- 3C-SiC (F-43m, No. 216), silicon on the carbon site, μ_tot(q = +1) = 1 μB, μ_tot(q = 0) = 0 μB: r2SCAN (remark: such values missed their lab check) effective phonon energy at charge +1, +1/0 configuration coordinate 53 meV, Franck–Condon relaxation energy in charge state 0 after a vertical transition from charge state +1 0.25 eV, Huang–Rhys S of the final charge state 0 after a vertical transition at the geometry of charge state +1 3.2, effective phonon energy at charge 0, +1/0 configuration coordinate 67 meV, emission linewidth at 0 K for electron capture by the +1 charge state 0.36 eV
- m-ZrO2, yttrium atom occupying a zirconium lattice site, μ_tot(q = 0) = 1 μB, μ_tot(q = -1) = 0 μB: DD-r2SCAN (remark: the same atoms are lower as another defect; such values missed their lab check) effective phonon energy at charge 0, 0/-1 configuration coordinate 33 meV, Franck–Condon relaxation energy in charge state -1 after a vertical transition from charge state 0 1.36 eV, Huang–Rhys S of the final charge state -1 after a vertical transition at the geometry of charge state 0 33, effective phonon energy at charge -1, 0/-1 configuration coordinate 36 meV, emission linewidth at 0 K for electron capture by the 0 charge state 0.58 eV
- zinc oxide ZnO, tellurium atom occupying an oxygen lattice site, μ_tot(q = +6) = 0 μB, μ_tot(q = +5) = 1 μB: r2SCAN (remark: the same atoms are lower as another defect; it has rearranged away from the named sites; one charge is never the lowest (negative U); an unsure charge correction; one vibration describes it poorly; such values missed their lab check) effective phonon energy at charge +6, +6/+5 configuration coordinate 18 meV, effective phonon energy at charge +5, +6/+5 configuration coordinate 19 meV
- gallium nitride GaN, lithium atom occupying a gallium lattice site next to a scandium atom occupying a gallium lattice site, μ_tot(q = 0) = 2 μB, μ_tot(q = -1) = 1 μB: r2SCAN (remark: the spin is unsure; such values missed their lab check) effective phonon energy at charge 0, 0/-1 configuration coordinate 25 meV, Franck–Condon relaxation energy in charge state -1 after a vertical transition from charge state 0 0.30 eV, Huang–Rhys S of the final charge state -1 after a vertical transition at the geometry of charge state 0 5.5, effective phonon energy at charge -1, 0/-1 configuration coordinate 40 meV, emission linewidth at 0 K for electron capture by the 0 charge state 0.31 eV
- indium gallium zinc oxide InGaZnO4 (P2/m, No. 10), tungsten atom occupying an indium lattice site next to a native oxygen interstitial, cation-ordered structure, In site coordinated by 6 O, average distance 2.19 Å, total magnetic moment 1 μB for q = +2 and 0 μB for q = +1, metastable configuration for q = +2: HSE06 (remark: one charge is never the lowest (negative U); such values missed their lab check) effective phonon energy at charge +2, +2/+1 configuration coordinate 17 meV, Franck–Condon relaxation energy in charge state +1 after a vertical transition from charge state +2 1.71 eV, Huang–Rhys S of the final charge state +1 after a vertical transition at the geometry of charge state +2 67, effective phonon energy at charge +1, +2/+1 configuration coordinate 23 meV, emission linewidth at 0 K for electron capture by the +2 charge state 0.49 eV
- MgO (Fm-3m), Li on Mg's site, net spin 1 μB at charge 0 and 0 μB at charge -1: HSE06 (remark: such values missed their lab check) effective phonon energy at charge 0, 0/-1 configuration coordinate 50 meV, Franck–Condon relaxation energy in charge state -1 after a vertical transition from charge state 0 1.17 eV, Huang–Rhys S of the final charge state -1 after a vertical transition at the geometry of charge state 0 16, effective phonon energy at charge -1, 0/-1 configuration coordinate 65 meV, emission linewidth at 0 K for electron capture by the 0 charge state 0.73 eV
- monoclinic HfO2 (P21/c), Ba on Hf's site next to a vacancy of O, on the O site with 3 Hf neighbours at a mean 2.08 Å, net spin 1 μB at charge +1 and 0 μB at charge 0: r2SCAN (remark: one charge is never the lowest (negative U); such values missed their lab check) effective phonon energy at charge +1, +1/0 configuration coordinate 22 meV, Franck–Condon relaxation energy in charge state 0 after a vertical transition from charge state +1 1.10 eV, Huang–Rhys S of the final charge state 0 after a vertical transition at the geometry of charge state +1 30, effective phonon energy at charge 0, +1/0 configuration coordinate 30 meV, emission linewidth at 0 K for electron capture by the +1 charge state 0.56 eV